Simulation summary

We ran PBEsol on Ga₄Sb₄P₅As₃ (Pmm2) and found that its density of states within about 0.4 eV of the Fermi level is 0.307 states/eV per atom.
We ran MACE-MPA-0 (machine-learned potential) on VRhAu (I4mm) and found that its elastic constant C11 is 142.1 GPa, its elastic constant C12 is 163.8 GPa, its elastic constant C13 is 134.6 GPa, its elastic constant C33 is 147.0 GPa and its elastic constant C44 is 66.62 GPa.
We ran PET-OMAD-S (machine-learned potential) on V₅Pd (C2/m) (biaxial ε∥ = -2.25%, (001) plane) and found that its volume is 12.9 Å³ per atom.
When CS₂ (Pbcn) is calculated with DD-r²SCANH, the theoretical smallest direct gap is 5.721 eV.
We ran PBEsol on Hf₂FeCo₆ (C2/m) and found that its volume is 12.3 Å³ per atom.
We ran PBEsol on BaNdMn₂O₆ (P4/mmm) and found that its density of states within about 0.2 eV of the Fermi level is 0.978 states/eV per atom, its spin polarisation near the Fermi level is 92.45 % and its largest spin moment on one atom is 3.114 μB.
We ran GW (G0W0@r²SCAN) on C8H6CrSe4 (P-1) and found that its theoretical band gap is 2.79 eV.
When delafossite CuAlO₂ (R3̄m) is calculated with AM05, the theoretical smallest direct gap is 2.647 eV.
When CrMo₂O₈ (P3̄m1) (at the lattice parameters of WMo₂O₈) is calculated with rev-vdW-DF2, the net magnetic moment is 0.18 μB per atom.
When CoNiB₂ (Amm2) is calculated with WC, the density of states within about 0.2 eV of the Fermi level is 0.513 states/eV per atom and the mean Fermi velocity is 3.283 10⁵ m/s.
We ran r2SCAN on K₃RbZnP₂ (R3m) and found that its mean electron effective mass is 0.30 electron masses.
When CoReS₄ (Cmmm) is calculated with LDA, the formation energy is -0.45 eV per atom.